Computed values

We ran TASK on Sn4Ta4TeSe3 [I4mm, #107] (biaxially strained by +1% in the (001) plane) and found that its D(E) averaged from about 0.4 eV below to about 0.4 eV above EF is 0.345 states/eV per atom.